Simulation summary

| compound | symmetry | case | functional | remark | result |
|---|---|---|---|---|---|
| K2Mo2O7 | P-1 | N substituting for O (N(O)) (site 3 of 7), on 1 of 28 sublattice sites | HSE06 | - | theoretical largest eigenvalue gap in the neighborhood of the Fermi level 2.618 eV; theoretical highest occupied to lowest unoccupied eigenvalue gap 2.618 eV; total magnetization of the cell 1 Bohr magnetons; highest spin moment of any atom 0.654 Bohr magnetons |
| CaMg2P2O8 | P-3 | - | PBEsol | - | E_form -2.76 eV atom⁻¹ |
| CdZn3S3Se | Pma2 | In substituting for Cd (In(Cd)), on 1 of 4 sublattice sites | PET-OMat-S+D3(BJ) (machine-learned potential) | - | substitutional energy 0.66 eV |
| IrCu | - | (100) surface slab, ~11 Å slab cut parallel to the {111} planes of the cubic parent structure | LDA | - | electronic density of states near the Fermi level (within about 0.2 eV) 1.198 states/eV per atom |
| Li2CdSb | - | (110) film, about 7 Å thick | PBEsol | - | lattice parameter along the a axis 4.737 Å; b-axis length 6.699 Å; average nearest-neighbor distance ⟨d_NN⟩ 2.855 Å; distance between the outermost atomic planes 4.891 Å |
| InAsF6(11-20) surface | R-3 | film thickness 11.4 Å | r²SCAN+SOC | doubtful: it includes the strain energy of another functional's geometry | surface energy σ 0.10 J/m2 |
| In2GaSe3 | C2/m | Si substituting for In (next to 1 In and 3 Se), 1 in 12 | SevenNet-0+D3(BJ) (machine-learned potential) | - | substitutional energy 0.27 eV |
| In6P2As3Sb | P3m1 | neutral In vacancy defect (Vac(In)) (site 2 of 6), 36-atom host supercell | r2SCAN | - | electronic density of states near the Fermi level (within about 0.4 eV) 0.501 states/eV per atom |
| wurtzite MgSe | - | P substituting for Se (P(Se)), on 1 of 24 sublattice sites | r2SCAN | - | lattice parameter along the a axis 4.235 Å; lattice parameter c 6.768 Å; mean dopant–neighbour distance over the 4 closest atoms 2.570 Å; relative change in volume per atom -0.072 % |
| BeZnS2 | I-42d | neutral Zn vacancy defect (Vac(Zn)), 32-atom host supercell | r2SCAN | - | total magnetization of the cell 1.998 Bohr magnetons; highest spin moment of any atom 0.304 Bohr magnetons |
| Ca2PtNiN | P4/mmm | Pb substituting for Pt (Pb(Pt)), on 1 of 6 sublattice sites | PET-OMAD-S (machine-learned potential) | - | substitutional energy 0.92 eV |
| K4AuBr2Cl | P2/m | - | r2SCAN | - | B_0 16 GPa |